Calculated properties

alpha-alumina in R-3c, no. 167, La on the Al site paired with Ge on the Al site, charge 0, spin 1/2, about C1 symmetry, nucleus: La with 9 O at 2.14 to 2.88 Å, part of the defect, 3.31 Å from the atom with the most spin
functional: r2SCAN on HSE06 geometries
remark: this charge is never the stable one
net spin on the atom (in its Voronoi cell): 0.001 electrons